Simulation summary

Task: estimate the DFT (r2SCAN) result for P at the Σ3 CSL twist boundary on the (110) plane of bcc Mo (substitutional at Mo site, 2.37 solute atoms/nm²) (remark: the solute changed the boundary's structure).
Answer: min. P-Mo interatomic distance, d_min 2.55 Å, Q_Bader of solute P -1.06 e and increase in normal expansion over the pure, solute-free grain boundary -0.09 Å